Calculated properties

- CH₂C(C)C(C)CH₂O* dissociation to CH₂C(C)C(C)CHO* + H* at the (0001) surface of ruthenium: harmonic transition-state theory on optB88-vdW//rev-vdW-DF2 (remark: the same calculation in rev-vdW-DF2 missed its lab check on barriers) 200 °C forward rate constant, log10(k/s⁻¹) 4.0, 300 °C forward rate constant, log10(k/s⁻¹) 5.6, 400 °C forward rate constant, log10(k/s⁻¹) 6.7, log10 of the backward rate constant in site⁻¹ s⁻¹ at 300 °C and unit coverages 2.7
- the gas-phase reaction LaCl3(SMe2) → LaCl3 + Me2S: ωB97M-V//PBE0-D3(BJ) (remark: not checked against measurements) bond strength as the dissociation enthalpy at T = 298 K 100.6 kJ mol⁻¹, Gibbs free energy of reaction at 298 K and 1 bar 55 kJ mol⁻¹, Gibbs free energy of reaction at 500 K and 1 bar 21 kJ mol⁻¹, Gibbs free energy of reaction at 700 K and 1 bar -13 kJ mol⁻¹
- a regular Zn-O bond near the interface of amorphous SiO2 on amorphous InGaZnO4 (model 2), 0.1 Å into the amorphous SiO2 from interface 1, total charge 0, reaction: Zn-O + H2 → Zn-H + H-O: r2SCAN+rVV10 (remark: one path at one site in one model; may include a change elsewhere in the stack; not checked against measurements) energy of the reaction-path starting point relative to the neutral site and H₂ at infinite separation 0.04 eV, apparent reaction barrier measured from the isolated neutral site and gaseous H₂ 1.51 eV, ΔEFS vs. neutral site + H₂(g) 0.22 eV
- Si(111) with a full layer of H, one on each top Si atom, etch step H(g) → H (on the site's own Si), with the surface's Si-Si (the named bond) parted, which frees SiH2(OH)2 (the first reaction of H• near the Si-Si back bond of (*Si)SiH(OH)2), 1.15 nm² cell: HSE06-D3(BJ)//r2SCAN+rVV10 with a CCSD(T) cluster correction (remark: not checked against measurements; its electronic state is in doubt) reaction energy relative to the separated reactants -1.26 eV
- beta-gallium sesquioxide in #12, gallium-site germanium, charge +1, on the Ga site with 4 O at 1.84 to 1.87 Å, atom: O with 1 Ge at 1.77 Å and 2 Ga at 1.88 to 2.02 Å, 1.8 Å from the defect: HSE06 ΔSCF on r2SCAN geometries (remark: such values missed their lab check) O 1s XPS chemical shift vs. the equivalent site in the defect-free crystal 1.10 eV, O 1s core-level binding energy shift relative to the average over O sites in the perfect crystal 1.23 eV
- a-InGaZnO (In:Ga:Zn = 2:2:1), O atom (bonded to 2 In and 1 Zn at 1.89 to 2.05 Å), defect-free, quenched sample 2: r2SCAN with semicore states (remark: such values missed their lab check; a learned potential made the glass) ¹⁷O quadrupolar coupling constant C_Q 4.83 MHz
- bare molybdenum(110), reaction tBuCOOH → C5H9O2* + H* (by C-H scission; tBuCOOH = pivalic acid), 1.12 nm² cell, gas at 10 Pa: transition-state theory on optB88-vdW//r2SCAN+rVV10 (remark: r2SCAN+rVV10 missed its lab check on sticking probabilities; with estimated vibrations) log10 of the forward rate constant from the adsorbed state (s⁻¹) at 250 °C 5.2
- the aqueous cleavage of the Si-Si bond of Si(SiH3)2(OH)-SiH3 (a cluster model of silicon) by HO2⁻ (keeping its O-O bond), 3 further explicit waters, etchant at 1 mol/L, associative path: LC-ωPBE-D3(BJ)/SMD//B3LYP-D4 (remark: this method missed its lab check; the change with temperature is unreliable) common logarithm of the transition-state theory (TST) rate per bond per second in 1 molar etchant at 80 °C 2.5